When Al2Ag3NaB2S8 (#5) is calculated with PBEsol, the E_onset (α = 10 μm⁻¹) is 3.020 eV, the R at 589 nm is 23.16 %, the refractive index n (λ = 589 nm) is 2.855, the extinction coefficient k at 589 nm is 0.000, the refractive index n (λ = 193 nm) is 2.418 and the extinction coefficient k at 193 nm is 1.678.

We ran HSE06 on BeZnHg3Te5 (Pm) and found that its E_onset (α = 10 μm⁻¹) is 2.176 eV, its R at 589 nm is 31.28 %, its refractive index n (λ = 589 nm) is 3.477, its extinction coefficient k at 589 nm is 0.442, its refractive index n (λ = 193 nm) is 1.949 and its extinction coefficient k at 193 nm is 2.180.

When CuBiBaS3 (#63) is calculated with optPBE-vdW, the E_onset (α = 10 μm⁻¹) is 2.145 eV, the R at 589 nm is 33.66 %, the refractive index n (λ = 589 nm) is 3.704, the extinction coefficient k at 589 nm is 0.453, the refractive index n (λ = 193 nm) is 1.529 and the extinction coefficient k at 193 nm is 1.877.

When AlKS2 (#15) is calculated with HSE06, the E_onset (α = 10 μm⁻¹) is 5.606 eV, the R at 589 nm is 9.569 %, the refractive index n (λ = 589 nm) is 1.896, the extinction coefficient k at 589 nm is 0.000, the refractive index n (λ = 193 nm) is 2.728 and the extinction coefficient k at 193 nm is 0.595.